Calculated properties

formula; symmetry; method; DOS at EF [per eV per atom]
orthorhombic ScAu5Zn6; Immm; r²SCAN; 0.28
tetragonal Sc4AsSe3; I4/mmm; r²SCAN; 0.45
hexagonal TiCuSn; P6_3mc; r²SCAN; 0.39
tetragonal Ti3TaNi2; P4/mmm; r²SCAN; 1.09
Au2AgGa; P4/mmm; r²SCAN; 0.26
hexagonal La3N2Br; P6_3/mmc; r²SCAN; 0.41
Ac4CoBr5; Immm; r2SCAN+rVV10; 0.27
tetragonal Y2InGa2; P4/mbm; r²SCAN; 0.58
orthorhombic Sc2NiPt2; Immm; r²SCAN; 0.91
tetragonal Ti2MnNiPd2Al2; P-4m2; r²SCAN; 0.46
monoclinic Pd5Ga; C2/m; r²SCAN; 0.63
trigonal BaAgAu2Ga2; P-3m1; r²SCAN; 0.39
orthorhombic CoNbSe4; Pmn2_1; r2SCAN+rVV10; 0.19
SrMg2Pt4Ge4; I-42m; r²SCAN; 0.32
cubic Ca6Mg2O; Fm-3m; r²SCAN; 0.87
RbFePuS3; P21/m; r2SCAN+rVV10; 0.12
Ca2Ir3CuGe4; P-4m2; r²SCAN; 0.52
tetragonal VFe2Ni9; P4/mmm; r²SCAN; 0.51
Ti4AlSi7; I-4m2; r²SCAN; 0.27
orthorhombic MgIr2Si; Cmcm; r²SCAN; 0.62
Y4RuPd; C2/c; r²SCAN; 0.76
tetragonal La3Pd2B2N3; I4/mmm; r²SCAN; 0.38
monoclinic Sr2In2Ga; C2/m; r²SCAN; 0.34
Ta3Mo2B6; Cmmm; r²SCAN; 0.37
Ti4Mn2Si5; Ibam; r²SCAN; 0.36
monoclinic ScZr5N6; C2/m; r²SCAN; 0.28
monoclinic BaAgSn2Se6; C2/c; r2SCAN+rVV10; 0.30
monoclinic Hf2VPd4As4; Pm; r²SCAN; 0.28
Ba2CaSn2; C2/m; r²SCAN; 0.078
tetragonal ScRh4Zn8; I4/mmm; r²SCAN; 0.34
tetragonal Li2UPd5; I4/mmm; r²SCAN; 0.38
orthorhombic LaIr2Si; Cmcm; r²SCAN; 0.40